Computed values

r2SCAN run on wurtzite AlN (P63mc), C on N's site next to S on N's site, charge 0, atom: Al with 1 C at 1.87 Å, 2 N at 1.87 Å and 1 S at 2.23 Å, 1.9 Å from the defect finished: ground-state partial charge on aluminum from Bader analysis = 2.34 e, defect-induced change in the Bader charge on aluminum = -0.06 e